* CaSn2Se3 in P-3m1, No. 164: DFT (r2SCAN) hole effective mass m_h* harmonically averaged over directions 0.170 m_e
* TiTaBi in P4/nmm, No. 129: DFT (r2SCAN) theoretical density 12.31 g/cm³, average nearest-neighbor distance 2.892 Å, a 3.605 Å, lattice parameter c 9.090 Å, mean bond length at the Ta site for 10-fold coordination 2.996 Å
* Zr4MnFeZn2 in P4/mmm, No. 123, superlattice period 1 + 1: DFT-PBEsol enthalpy of formation -0.23 eV atom⁻¹
* CeCoSiH in P4/nmm, No. 129: AM05 (remark: doubtful: it includes the strain energy of another functional's geometry) enthalpy of formation -0.71 eV atom⁻¹
* HfPdNiAl in F-43m, No. 216: hybrid DFT (HSE06) theoretical band gap 0.00 eV
* Cu2CdGeSe2S2 in P-42m, No. 111, superlattice period 2 + 2: PET-OMAD-S (machine-learned potential) shear modulus (VRH average) 23.90 GPa, Young's modulus (Voigt–Reuss–Hill average) 64.36 GPa, Hill-averaged Poisson ratio 0.346, polycrystalline longitudinal elastic wave velocity v_l 4.377 km s⁻¹, shear sound speed (polycrystalline) 2.122 km s⁻¹, θ_D^el 257.8 K
* Ru3AsP in P3m1, No. 156, superlattice period 1 + 1: DFT (LDA) density of electronic states g(E) within roughly 0.4 eV on either side of the Fermi level 0.643 states/eV per atom
* MgHf2In in P4/mmm: HISS density of electronic states g(E) within roughly 0.4 eV on either side of the Fermi level 0.624 states/eV per atom
* AlB2-type TaB2 in P6/mmm, No. 191: DFT-PBEsol stiffness matrix element C33 488.0 GPa, stiffness matrix element C44 231.7 GPa, Hill-averaged Poisson ratio 0.224, polycrystalline longitudinal elastic wave velocity v_l 6.988 km s⁻¹, shear sound speed (polycrystalline) 4.166 km s⁻¹, θ_D^el 659.4 K [measured: Debye temperature 452 K (calorimetric, low temperature, acoustic modes only convention, low-temperature heat capacity)]
* VPt2Ga in P63/mmc, No. 194: DFT (LDA) total magnetic moment per atom 0.01 μ_B/atom
* LiTaFeSn in F-43m, No. 216: MACE-MPA-0 (machine-learned potential) enthalpy of formation -0.16 eV atom⁻¹
* Rb2CuAuC4 in P4/mmm, No. 123, superlattice period 2 + 2: DFT (r2SCAN) cell volume per atom 25.6 A^3/atom
* ZrCu2Ag3 in Imm2, No. 44: DFT-PBEsol cell volume per atom 15.7 A^3/atom
* ordered Mo0.5W0.5O3 in P3, No. 143, superlattice period 1 + 1: hybrid DFT (HSE06) enthalpy of formation -1.93 eV atom⁻¹
* NpO2F2, atomically thin sheet: hybrid DFT (HSE06) total magnetic moment per atom 0.20 μ_B/atom
* CoSe, sheet, two layers, parallel, Se over a hollow: HSEsol density of electronic states g(E) within roughly 0.2 eV on either side of the Fermi level 0.522 states/eV per atom
* ZnHg2TeSe2 in Cmc21, No. 36: DFT-PBEsol enthalpy of formation -0.29 eV atom⁻¹
* Au3GaTe2Se2 in Cm, No. 8, superlattice period 2 + 2: PET-OMat-S (machine-learned potential) cell volume per atom 28.2 A^3/atom
* tetragonal LaVO4: DFT (r2SCAN) enthalpy of formation -3.33 eV atom⁻¹
* AgAuGeO2 in C2/c, No. 15: DFT-PBEsol cell volume per atom 15.4 A^3/atom
* GdLuO3 in P-3m1, No. 164, superlattice period 2 + 2: DFT-PBEsol (remark: doubtful) electron band mass 7.13 m_e
* TiCd in P4/nmm, No. 129: DFT (r2SCAN) density of electronic states g(E) within roughly 0.4 eV on either side of the Fermi level 0.653 states/eV per atom
* In2AlGaN3As in P3m1, No. 156, superlattice period 1 + 1: DFT (r2SCAN) density of electronic states g(E) within roughly 0.4 eV on either side of the Fermi level 0.065 states/eV per atom
* ZnHgAs2P2 in P2221, No. 17, superlattice period 2 + 2: DFT-PBEsol cell volume per atom 21.4 A^3/atom
* MnVRh2 in P4/mmm, No. 123, superlattice period 1 + 1: DFT-PBEsol (remark: not the ground state) enthalpy of formation -0.20 eV atom⁻¹
* delafossite CuGaO2 in R-3m, No. 166: RPA@r2SCAN enthalpy of formation -1.58 eV atom⁻¹
* W3Ge in Pm-3n, No. 223: PET-MAD-S 1.6 (machine-learned potential) cell volume per atom 15.2 A^3/atom
* Zr2Ta2SeSTe6 in P3m1, No. 156, superlattice period 1 + 1: rev-vdW-DF2 enthalpy of formation -0.75 eV atom⁻¹
* VMoSe2Te2 in P3m1, No. 156: r2SCAN+rVV10 enthalpy of formation -0.56 eV atom⁻¹
* MgHfZrIn in Pmma, 1 + 1 superlattice: PET-OMAD-S (machine-learned potential) shear modulus (VRH average) 36.44 GPa, Young's modulus (Voigt–Reuss–Hill average) 95.32 GPa, Hill-averaged Poisson ratio 0.308, polycrystalline longitudinal elastic wave velocity v_l 4.018 km s⁻¹, shear sound speed (polycrystalline) 2.116 km s⁻¹, θ_D^el 255.9 K
* Ti2W2Co2CuAg in Pm, No. 6, superlattice period 1 + 1: DFT-PBEsol mean bond length at the Cu site for 9-fold coordination 2.624 Å, mean bond length at the Ag site for 9-fold coordination 2.675 Å
* ZnCN2 in R-3m: rVV10 bulk modulus B_0 112 GPa